{"compound": "NaCa₂TaO₅", "space_group": "Immm, orthorhombic", "method": "DFT-r2SCAN", "lowest optical phonon at the zone centre (negative if imaginary) [cm⁻¹]": -102.9, "mean electronic relative permittivity": 3.658, "long-wavelength refractive index (mean over directions)": 1.913}
{"compound": "PtIrSi", "space_group": "F-43m", "method": "DFT-HSE06", "remark": "doubtful: it includes the strain energy of another functional's geometry", "formation energy [eV per atom]": -0.83}
{"compound": "Li₂BaO₂", "space_group": "P-3m1, trigonal", "method": "B3PW91", "calculated band gap [eV]": 4.97}
{"compound": "NaScS₂", "space_group": "R3m, rhombohedral", "method": "M11-L", "remark": "doubtful", "mean electron effective mass [electron masses]": 1.17}
{"compound": "Li4CuAsBrCl", "space_group": "Imm2", "method": "DFT-HSE06", "volume [Å³ per atom]": 22.4}
{"compound": "NbV₅N₃", "space_group": "Cm, monoclinic", "method": "DFT-PBEsol", "density of states within about 0.4 eV of the Fermi level [states/eV per atom]": 0.597, "shear modulus (Hill average) [GPa]": 148.2, "Young's modulus (Hill average) [GPa]": 378.6, "highest zone-centre vibration of the computed cell [cm⁻¹]": 697.0, "energy of mixing from Nb2N and V2N in the P-31m structure [meV/atom]": 36.33, "Poisson's ratio (Hill average)": 0.277}
{"compound": "InBNP", "space_group": "P3m1, trigonal", "system": "at 10 GPa", "method": "DFT-PBEsol", "lowest optical phonon at the zone centre (negative if imaginary) [cm⁻¹]": 119.2}
{"compound": "CaMgPO₄F", "space_group": "C2/c, monoclinic", "system": "+1.12% shear strain between [100] and [010]", "method": "DFT-r2SCAN", "remark": "without LO-TO splitting", "highest zone-center phonon frequency [cm⁻¹]": 1067}
{"compound": "Nb₄N₄SO₃", "space_group": "P1, triclinic", "method": "r²SCAN+D3(BJ)-ATM", "hole mass (harmonic mean over directions) [m_e]": 0.998, "energy of mixing from NbNO and NbNS in the P21/c structure [meV/atom]": 104.2}
{"compound": "NaAlP₂Se₆", "space_group": "C2, monoclinic", "method": "PET-MAD-S 1.6+D3(BJ) (machine-learned potential)", "bulk modulus [GPa]": 27}
{"compound": "Ti₁₀CdIn", "space_group": "C2/m, monoclinic", "system": "-1% uniaxial strain along [100]", "method": "DFT-PBEsol", "volume [Å³ per atom]": 17.1}
{"compound": "YAgSn2S4", "space_group": "P2/m", "method": "DFT-r2SCAN", "shortest distance from Y to its first shell of neighbours [Å]": 2.756, "longest distance from Y to its first shell of neighbours [Å]": 2.772}
{"compound": "CaPt₃B", "space_group": "P-6m2, hexagonal", "method": "DFT-PBEsol", "volume [Å³ per atom]": 15.2}
{"compound": "Co₂PdPt₅", "space_group": "I4/mmm, tetragonal", "method": "DFT-PBEsol", "volume [Å³ per atom]": 14.0}
{"compound": "ordered Sn₀.₅Si₀.₂₅Ge₀.₂₅O₂", "space_group": "I-4m2, tetragonal", "method": "DFT-PBEsol", "volume [Å³ per atom]": 11.1}
{"compound": "MgZn₂O₃", "space_group": "Immm, orthorhombic", "method": "DFT (LDA)", "remark": "doubtful: it includes the strain energy of another functional's geometry", "formation energy [eV per atom]": -2.08}
{"compound": "Mg₂AgAlTe₄", "space_group": "I-42m, tetragonal", "method": "DFT-PBEsol", "long-wavelength refractive index (mean over directions)": 2.649}
{"compound": "Ta₂AuSi", "space_group": "P4/mmm, tetragonal", "method": "DFT (LDA)", "formation energy [eV per atom]": -0.22}
{"compound": "VZn₃", "space_group": "P6₃/mmc, hexagonal", "method": "DFT (LDA)", "remark": "doubtful", "spin polarisation near the Fermi level [%]": 26.46}
{"compound": "Ca₂RuRhGe₂", "space_group": "P-4m2, tetragonal", "method": "DFT-PBEsol", "calculated band gap [eV]": 0.00}
{"compound": "Sc2InY2N5", "space_group": "I4mm", "method": "DFT-r2SCAN", "mean electron effective mass [electron masses]": 0.28}
{"compound": "ordered AgGa₀.₅Al₀.₅S₂", "space_group": "I-4, tetragonal", "method": "DFT-PBEsol", "formation energy [eV per atom]": -0.65}
{"compound": "ordered W₀.₅Mo₀.₅Si₀.₅Ge₁.₅", "space_group": "Cm, monoclinic", "method": "BEEF-vdW", "density of states within about 0.2 eV of the Fermi level [states/eV per atom]": 0.186}
{"compound": "InSnSb", "space_group": "P3m1", "method": "DFT-r2SCAN", "volume [Å³ per atom]": 29.3}